Simulation summary

Q: What does r²SCAN give for a Ga dopant on a Si site (GaSi) (site 4 of 6) in Si2CGe [No. 8] (16.7% Ga doping)?
A: The lattice constant a is 12.70 Å, the lattice constant b is 3.440 Å, the lattice constant c is 8.730 Å, the mean distance from the doped site to its 2 nearest neighbours is 2.031 Å and the change in volume per atom is 1.083 %.

Q: What does r²SCAN give for an Y dopant on a Sr site (YSr) (17-fold site) in In8Mg3Sr3 [No. 71] (16.7% Y doping)?
A: The lattice constant a is 4.838 Å, the lattice constant b is 10.83 Å, the lattice constant c is 14.39 Å, the mean distance from the doped site to its 17 nearest neighbours is 3.640 Å and the change in volume per atom is -1.793 %.

Q: What does r²SCAN give for a Ti dopant on a Ge site (TiGe) in Hf3Ge2 [No. 127] (substitution level 1/12)?
A: The lattice constant a is 7.178 Å, the lattice constant c is 3.670 Å, the mean distance from the doped site to its 9 nearest neighbours is 2.815 Å and the change in volume per atom is 0.824 %.

Task: estimate the HSE result for a P dopant on a N site (PN) in ordered MgSn0.5Si0.5N2 [No. 121] (5% P doping).
Answer: lattice constant a 4.544 Å, lattice constant c 9.608 Å, mean distance from the doped site to its nearest neighbour 2.158 Å and change in volume per atom 3.310 %